At the transition-state theory on rev-vdW-DF2//r²SCAN+rVV10 (no better than guessing on published processes) level, the initial uptake of bis(cyclopentadienyl)ruthenium with no inhibitor on clean Ru(0001) compared with amorphous Ta2O5 with an OH density of 4.7 nm⁻² (p_precursor = 10 Pa) (remark: this method missed its lab check on sticking probabilities; first steps on ideal surfaces, not a film's selectivity; one patch of a glass that a learned potential made; the slab has a lower form; this approach missed its lab check on selectivity; uptake on Ru(0001) may be too high) shows a log10 of the ratio of the uptake rate on Ru(0001) to that on Ta2O5 at 150 °C of 14.7, a log10 of the ratio of the uptake rate on Ru(0001) to that on Ta2O5 at 250 °C of 11.8 and a log10 of the ratio of the uptake rate on Ru(0001) to that on Ta2O5 at 350 °C of 9.9.